Compound  Symmetry  Case  Functional  Remark  Result
cubic lanthanum oxide  #206  Ag interstitial defect  r2SCAN with HSE06 band edges  a lower state may be missing; less sure for a partly filled d or f shell; r2SCAN misplaces the host's 4f levels; the carriers may be the host's own; the host's gap may be too narrow  (2+/3+) defect level above the top of the valence band 0.64 eV; (2+/3+) defect level below the bottom of the conduction band 4.29 eV; (1+/2+) defect level above the top of the valence band 0.89 eV; (1+/2+) defect level below the bottom of the conduction band 4.03 eV; (1-/1+) defect level above the top of the valence band 3.92 eV; (1-/1+) defect level below the bottom of the conduction band 1.00 eV
gas-phase ligand exchange between Ta(N(CH$_3$)$_2$)5 and SiH$_2$Cl$_2$ giving Ta(N(CH$_3$)$_2$)4Cl and SiH$_2$ClN(CH$_3$)$_2$  -  -  r2SCAN-D4//ωB97X-D3(BJ)  not checked against measurements  enthalpy change of the reaction at 298 K -75.3 kJ/mol
GaAs(110) passivated with one OH group on every outermost Ga and one H atom on every outermost As  -  band of the O-H stretch of OH bonded to Ga (4 modes per cell) at the reacting site before the step O-H* + SiMe3(NMe2) → O-SiMe3* + HNMe2, 1.4 nm² per periodic cell  GGA-PBEsol  not checked against measurements  surface-normal component of the infrared intensity per cell 40 km/mol
bare (100) face of Si with tilted dimers in p(2×2) periodicity  -  one impact of a neutral 50 eV Ar atom, 75° off-normal incidence, trajectory 0.90 Å from an outermost Si and 1.96 Å from Si 0.7 Å beneath the top, 0 K substrate, depths referenced to the uppermost host atom, positive downward, negative above it  r2SCAN molecular dynamics  one trajectory, not a mean  PE gain (t = 573.3 fs) 2.55 eV
the reaction SiH3Cl* → SiH2Cl* + H* on Ni/Si-terminated NiSi(111) precovered with 1.9 Me-amd per nm²  -  1.54 nm² cell, Me-amd: N,N'-dimethylacetamidinate  rev-vdW-DF2  not checked against measurements; an adsorbed state may be short-lived; the layer rearranges into a higher form than its reference, and a lower one may exist; the search may have missed a lower arrangement of the layer  ΔE$_{rxn}$ (species adsorbed separately) -1.07 eV
elementary step CH$_3$OH* → CH$_3$O* + H* on (CH$_3$)$_3$CN-covered Mo(321) with 3.0 preadsorbed (CH$_3$)$_3$CN per nm²  -  slab cell with a surface area of 1.67 nm²  RPBE//rev-vdW-DF2  not checked against measurements; the layer has a lower arrangement that the search missed; the search may have missed a lower arrangement of the layer  ΔE$_{rxn}$ (species adsorbed separately) -1.58 eV
Si2Cl6 adsorbed on Co/Si-terminated CoSi(100) precovered with 2.6 CH2CHCH2 per nm²  -  1.17 nm² cell  rev-vdW-DF2  this method missed its lab check on clean surfaces; it may split as it lands  E$_{ads}$ (negative if bound) -1.52 eV
β-Si$_3$N$_4$(0001) slab covered with 6.0 F/nm² and 6.0 NH/nm²  -  etch step (*N)2SiF2 + H2O(g) → (*N)SiF2(OH) + *NH (H2O breaking the Si-N back bond; once the site has reacted with 1 HF; the site also has a dative bond to *NH2), A$_{cell}$ = 1.50 nm²  transition-state theory on r2SCAN+rVV10  this method missed its lab check on barriers; a higher saddle may lie on the way; a lower path may exist  base-10 logarithm of the reaction rate in s⁻¹ per unoccupied site, starting from the gaseous reactant at 1 Torr and 25 °C -10.4; base-10 logarithm of the reaction rate in s⁻¹ per unoccupied site, starting from the gaseous reactant at 1 Torr and 250 °C -5.4; base-10 logarithm of the reaction rate in s⁻¹ per unoccupied site, starting from the gaseous reactant at 1 Torr and 600 °C -2.7; log10(k/s⁻¹) for barrier crossing from the adsorbed state at 25 °C -7.1; log10(k/s⁻¹) for barrier crossing from the adsorbed state at 250 °C 0.4; log10(k/s⁻¹) for barrier crossing from the adsorbed state at 600 °C 4.4